Computed values

formula & system & method & remark & distance from the Ti atom to its nearest neighbour, Se (charge +4) [Å] & distance from the Ti atom to its nearest neighbour, Se (charge +3) [Å] & distance from the Ti atom to its nearest neighbour, Se (charge +2) [Å] & distance from the Ti atom to its nearest neighbour, Se (charge -1) [Å] \\
\hline
antimonselite (Sb$_2$Se$_3$) & Ti interstitial ($\mathrm{Ti_{i}}$) & HSE06 & this charge state isn't settled & 2.38 & 2.45 & 2.58 & 2.38 \\